Co₄PtNi (P-6m2); GGA-PBEsol; density of states within about 0.2 eV of the Fermi level 0.776 states/eV per atom; spin polarisation near the Fermi level -57.58 %; shear modulus (Hill average) 116.7 GPa; Young's modulus (Hill average) 301.3 GPa; elastic constant C11 424.1 GPa; elastic constant C12 168.7 GPa
TiGa3 (Pm-3m), on the lattice of TiAl3; r2SCAN+SOC; density of states within about 0.2 eV of the Fermi level 0.537 states/eV per atom
Pt₂B (Pnnm), P = 16 GPa; mBEEF; density of states within about 0.2 eV of the Fermi level 0.239 states/eV per atom
PtMn₇ (P-6m2), with the lattice vectors of PtNi₇; r²SCAN (remark: doubtful); density of states within about 0.2 eV of the Fermi level 1.019 states/eV per atom; spin polarisation near the Fermi level 2.98 %; largest spin moment on one atom 2.938 μB